orthorhombic VNb$_2$TaSe$_8$ in No. 65 / r2SCAN / total magnetic moment per atom: 0.2 μ_B/atom